zinc-blende SiGe, V_{Si}, an ordered alloy, charge +1, spin 1/2, about C3v symmetry, nucleus: Ge with 4 Si at 2.40 to 2.41 Å, 4.0 Å from the atom with the most spin, mean of 3 alike; DD-PBE0 on HSE06 geometries (remark: sensitive to the k-mesh; the isotropic part lacks core polarization); isotropic ⁷³Ge hyperfine constant: -8.57 MHz; ⁷³Ge dipolar hyperfine constant T (A∥ = a_iso + 2T): -2.12 MHz